Computed values

| Compound | Symmetry | Case | Theory | Result |
|---|---|---|---|---|
| ZrO2 | Pca21 | interstitial Ca | the study of a defect (r²SCAN, against HSE06's band edges) | energy of formation of the defect with the Fermi energy at the gap centre, in the growth limit that favours it 3.67 eV; midgap interstitial formation energy E_form relative to the elemental phase 2.07 eV |
| CuGaOS | P21/c | interstitial Al | the study of a defect (r²SCAN, against HSE06's band edges) | energy of formation of the defect with the Fermi energy at the gap centre, in the growth limit that favours it 6.16 eV; midgap interstitial formation energy E_form relative to the elemental phase 1.59 eV |
| NiSi64 | R-3m, No. 166 | interstitial cobalt atom (Co_i) | the study of a defect (r²SCAN, against HSE06's band edges) | energy of formation of the defect with the Fermi energy at the gap centre, in the growth limit that favours it 2.58 eV; midgap interstitial formation energy E_form relative to the elemental phase 1.10 eV |
| GaGe2Sb | I-42d, No. 122 | interstitial aluminum atom (Al_i) | the study of a defect (r²SCAN+rVV10, against HSE06's band edges) | energy of formation of the defect with the Fermi energy at the gap centre, in the growth limit that favours it 2.39 eV; midgap interstitial formation energy E_form relative to the elemental phase 2.33 eV |
| ordered Mg0.25Hg0.25Zn0.5Se | I-42m, No. 121 | interstitial nitrogen atom (N_i) | the study of a defect (r²SCAN+rVV10, against HSE06's band edges) | energy of formation of the defect with the Fermi energy at the gap centre, in the growth limit that favours it 3.95 eV; midgap interstitial formation energy E_form relative to the elemental phase 2.92 eV |
| Bi4O4Se3 | Amm2, No. 38 | substitutional lead impurity at the bismuth site (PbBi) | the study of a defect (r²SCAN, against HSE06's band edges) | energy of formation of the defect with the Fermi energy at the gap centre, in the growth limit that favours it -0.42 eV |
| As2Te2S | R-3m | interstitial Cl | the study of a defect (r²SCAN+rVV10, against HSE06's band edges) | energy of formation of the defect with the Fermi energy at the gap centre, in the growth limit that favours it 1.57 eV; midgap interstitial formation energy E_form relative to the elemental phase 0.37 eV |
| CaZnSi3O8 | P-1, No. 2 | interstitial lithium atom (Li_i) | the study of a defect (r²SCAN, against HSE06's band edges, with one trapped carrier's self-interaction removed) | energy of formation of the defect with the Fermi energy at the gap centre, in the growth limit that favours it 0.24 eV; midgap interstitial formation energy E_form relative to the elemental phase -1.81 eV |
| realgar (As4S4) | P21/c | Ge on S's site | the study of a defect (r²SCAN+rVV10, against HSE06's band edges) | energy of formation of the defect with the Fermi energy at the gap centre, in the growth limit that favours it 1.65 eV |
| CdZn2Se3 | Cc, No. 9 | substitutional copper impurity at the cadmium site (CuCd) | the study of a defect (r²SCAN+rVV10, against HSE06's band edges, with one trapped carrier's self-interaction removed) | energy of formation of the defect with the Fermi energy at the gap centre, in the growth limit that favours it 0.32 eV; mid-gap defect formation energy minimised over sites and allowed chemical potentials 0.32 eV |
| ordered Mg0.8Zn0.2Se | R3m, No. 160 | substitutional phosphorus impurity at the selenium site (PSe) | the study of a defect (r²SCAN+rVV10, against HSE06's band edges) | energy of formation of the defect with the Fermi energy at the gap centre, in the growth limit that favours it 1.48 eV |
| Al2SiTe | I-42d, No. 122 | interstitial chlorine atom (Cl_i) | the study of a defect (r²SCAN, against HSE06's band edges) | energy of formation of the defect with the Fermi energy at the gap centre, in the growth limit that favours it 2.62 eV; midgap interstitial formation energy E_form relative to the elemental phase 0.15 eV |
| GeAs2Se4 | R-3m, No. 166 | interstitial hydrogen atom (H_i) | the study of a defect (r²SCAN+rVV10, against HSE06's band edges) | energy of formation of the defect with the Fermi energy at the gap centre, in the growth limit that favours it 0.91 eV |
| Y₂Ba₂O₅ | C2/m, #12 | Mn atom occupying an Y lattice site | the study of a defect (r²SCAN, against HSE06's band edges) | energy of formation of the defect with the Fermi energy at the gap centre, in the growth limit that favours it 1.79 eV |
| LuTaO4 | P2/c, No. 13 | native tantalum interstitial (Ta_i) | the study of a defect (r²SCAN, against HSE06's band edges) | energy of formation of the defect with the Fermi energy at the gap centre, in the growth limit that favours it 1.57 eV; midgap interstitial formation energy E_form relative to the elemental phase 1.57 eV |
| La2Mo2O9 | P1 | interstitial F | the study of a defect (r²SCAN, against HSE06's band edges) | energy of formation of the defect with the Fermi energy at the gap centre, in the growth limit that favours it 0.97 eV; midgap interstitial formation energy E_form relative to the elemental phase -2.32 eV |
| CuHg2InSe4 | Cm, No. 8 | interstitial hydrogen atom (H_i) | the study of a defect (r²SCAN+rVV10, against HSE06's band edges) | energy of formation of the defect with the Fermi energy at the gap centre, in the growth limit that favours it 1.01 eV |
| C4H4I2 | P-1 | B on C's site | the study of a defect (r²SCAN+rVV10, against HSE06's band edges) | energy of formation of the defect with the Fermi energy at the gap centre, in the growth limit that favours it 0.04 eV |
| Sc2GeSe4 | Fd-3m | Sn on Sc's site | the study of a defect (r²SCAN+rVV10, against HSE06's band edges) | energy of formation of the defect with the Fermi energy at the gap centre, in the growth limit that favours it 0.03 eV |
| GaO | Imm2, No. 44 | gallium on the oxygen site (GaO) | the study of a defect (r²SCAN, against HSE06's band edges) | energy of formation of the defect with the Fermi energy at the gap centre, in the growth limit that favours it 2.60 eV |
| MgCdSn2As4 | I-4 | Si on As's site | the study of a defect (r²SCAN+rVV10, against HSE06's band edges) | energy of formation of the defect with the Fermi energy at the gap centre, in the growth limit that favours it 1.59 eV; mid-gap defect formation energy minimised over sites and allowed chemical potentials 1.59 eV |
| Cu2GeTeS2 | Imm2, No. 44 | substitutional gold impurity at the copper site (AuCu) | the study of a defect (r²SCAN, against HSE06's band edges) | energy of formation of the defect with the Fermi energy at the gap centre, in the growth limit that favours it 0.74 eV |
| corundum-type Mg4Ta2O9 | P-3c1, No. 165 | interstitial lithium atom (Li_i) | the study of a defect (r²SCAN, against HSE06's band edges, with one trapped carrier's self-interaction removed) | energy of formation of the defect with the Fermi energy at the gap centre, in the growth limit that favours it -0.55 eV; midgap interstitial formation energy E_form relative to the elemental phase -1.77 eV |
| Ag2HgSiSe3S | Cm, No. 8 | interstitial hydrogen atom (H_i) | the study of a defect (r²SCAN+rVV10, against HSE06's band edges) | energy of formation of the defect with the Fermi energy at the gap centre, in the growth limit that favours it 1.13 eV |
| 3C-SiC | F-43m | Ni on Si's site | the study of a defect (r²SCAN, against HSE06's band edges) | energy of formation of the defect with the Fermi energy at the gap centre, in the growth limit that favours it 4.30 eV |
| ZnAlPS | R3m | Ge on S's site | the study of a defect (r²SCAN, against HSE06's band edges, with one trapped carrier's self-interaction removed) | energy of formation of the defect with the Fermi energy at the gap centre, in the growth limit that favours it 2.34 eV |
| protoenstatite (MgSiO3) | - | substitutional calcium impurity at the magnesium site (CaMg) | the study of a defect (r²SCAN, against HSE06's band edges, with one trapped carrier's self-interaction removed) | energy of formation of the defect with the Fermi energy at the gap centre, in the growth limit that favours it 0.69 eV |
| BiAsTe3 | P2_1/m, No. 11 | substitutional nickel impurity at the arsenic site (NiAs) | the study of a defect (r²SCAN+rVV10, against HSE06's band edges) | energy of formation of the defect with the Fermi energy at the gap centre, in the growth limit that favours it 0.78 eV; mid-gap defect formation energy minimised over sites and allowed chemical potentials 0.78 eV |
| tetragonal SiS2 | I-42d | Fe on Si's site | the study of a defect (r²SCAN, against HSE06's band edges) | energy of formation of the defect with the Fermi energy at the gap centre, in the growth limit that favours it 0.74 eV |
| ZnSnAsP | I212121 | interstitial Se | the study of a defect (r²SCAN, against HSE06's band edges) | energy of formation of the defect with the Fermi energy at the gap centre, in the growth limit that favours it 2.59 eV; midgap interstitial formation energy E_form relative to the elemental phase 1.73 eV |
| Cd2ZnS3 | Imm2, No. 44 | substitutional nitrogen impurity at the sulfur site (NS) | the study of a defect (r²SCAN, against HSE06's band edges) | energy of formation of the defect with the Fermi energy at the gap centre, in the growth limit that favours it 2.70 eV |
| ordered Cd0.5Zn0.5S | P-4m2, No. 115 | substitutional gallium impurity at the cadmium site (GaCd) | the study of a defect (r²SCAN, against HSE06's band edges) | energy of formation of the defect with the Fermi energy at the gap centre, in the growth limit that favours it -0.35 eV |